First-principles data

| Crystal | Symmetry | Method | Computed band gap [eV] |
|---|---|---|---|
| tetragonal LiZn<sub>2</sub>BO<sub>4</sub> | I-4 | r2SCAN | 3.26 |